First-principles data

Q: What does SOGGA give for Ga2NSb (Pmc21) (at 6 GPa)?
A: The atomic volume is 17.3 A^3/atom.

Q: What does PET-OMat-S (machine-learned potential) give for Y3Hg2Ga (P4/mmm) (on the lattice of Y3Au2Ga) (remark: without LO-TO splitting)?
A: The highest optical phonon frequency at Γ is 166 cm-1.

Q: What does r2SCAN give for TiRuAuPt (Pmmm)?
A: The ΔHf is -0.49 eV atom⁻¹.

Q: What does LDA give for WRu3 (Pm-3m)?
A: The D(E) averaged from about 0.2 eV below to about 0.2 eV above EF is 0.885 states/eV per atom and the Fermi-surface average of vF is 4.989 10⁵ m/s.

Q: What does r2SCAN give for TaTiSi (P-62m)?
A: The mass per unit volume is 9.092 g/cm3, the mean distance to the closest neighbouring atom is 2.568 Å, the a is 6.767 Å, the lattice parameter c is 3.549 Å and the average distance from the Ta site to its 11 nearest neighbors is 2.858 Å.

Task: estimate the HLE17 result for HfZrTiS6 (P3m1) (+0.75% uniaxial strain along [11-20]) (remark: doubtful: the cells may differ in a second way, such as a distortion that only some of them made, so their differences needn't come from the stated change).
Answer: theoretical band gap 0.55 eV

Q: What does PET-MAD-S 1.6 (machine-learned potential) give for HfW2C2 (R-3m)?
A: The bulk modulus B0 is 274 GPa.

Q: What does HISS give for RbKPb2S3 (Cm)?
A: The effective mass of electrons is 0.72 m_0.

Q: What does PET-OMat-S (machine-learned potential) give for BeZnSnPbP4 (I-4)?
A: The softest optical mode frequency at q = 0 (negative if unstable) is 77.51 cm-1.

Q: What does HSE06 give for Sc3Ni2Zn (P4/mmm) (on the lattice of Sc3Pd2Zn)?
A: The D(E) averaged from about 0.2 eV below to about 0.2 eV above EF is 0.470 states/eV per atom.

Task: estimate the PBEsol result for Cu2Ga2Se3S (C2) (at 2 GPa).
Answer: atomic volume 20.1 A^3/atom

Task: estimate the PBEsol result for Mg4TeO3 (P6_3mc) (remark: doubtful: the cell and its end members may not have kept one structure).
Answer: mixing enthalpy with respect to P63mc MgTe and P63mc MgO 211.0 meV atom⁻¹